We ran transition-state theory on r2SCAN+rVV10 on the reaction C2H5O* + H2O → EtOH + OH* at a full inhibitor layer of ethanol (bound by EtOH + OH* → C2H5O* + H2O; 4.1 per nm²) on amorphous TiO2 with 4.1 OH per nm² (1.46 nm² cell, gas at 10 Pa) (remark: this method missed its lab check on layers' densities and losses; one patch of a glass that a learned potential made) and found that its Arrhenius parameter E<sub>a</sub> for the rate constant from the adsorbed state at 250 °C is 0.71 eV, its log10 of the pre-exponential factor for the reaction from the adsorbed state in s⁻¹ at 250 °C is 12.8, its log k (base 10, k in s⁻¹) for the surface reaction from the adsorbed state at 250 °C is 5.9, its log10 k<sub>r</sub> (reverse reaction, k<sub>r</sub> in s⁻¹) at 250 °C is 10.7, its Arrhenius activation energy for product desorption into the gas phase at 250 °C is 0.62 eV and its log10 of the pre-exponential of the product desorption step in s⁻¹ at 250 °C is 17.6. We ran transition-state theory on rev-vdW-DF2//r2SCAN+rVV10 on the reaction [C4H10O3P]* + Ru(dmbd)(CO)3 → [C4H10O3P]Ru(dmbd)(CO)2* + CO (Ru(dmbd)(CO)3 = tricarbonyl(2,3-dimethylbutadiene)ruthenium) at a full inhibitor layer of butylphosphonic acid (bound by BuPO3H2 + OH* → PC4H10O3* + H2O; 3.4 per nm²) on amorphous SiO<sub>2</sub> film surface with an areal OH density of 4.1/nm² (surface cell area 1.45 nm², p = 10 Pa) (remark: not checked against measurements; an unconfirmed saddle; one patch of a glass that a learned potential made; the slab has a lower form; with estimated vibrations) and found that its Arrhenius parameter E<sub>a</sub> for the rate constant from the adsorbed state at 250 °C is 1.51 eV, its log k (base 10, k in s⁻¹) for the surface reaction from the adsorbed state at 250 °C is -0.9, its log10 k<sub>r</sub> (reverse reaction, k<sub>r</sub> in s⁻¹) at 250 °C is 11.0 and its log10 of the reactive sticking coefficient at 250 °C is -15.2.